formula	symmetry	system	method	remark	result
Ni3Si	Pm-3m	Ru on Ni's site	PBEsol on r2SCAN geometries	not checked against measurements	solution energy (against bulk Ru and bulk Ni) 0.99 eV
Ta2AlC	P63/mmc	interstitial Au	optB86b-vdW on r2SCAN geometries	not checked against measurements	solution energy (against bulk Au) 1.27 eV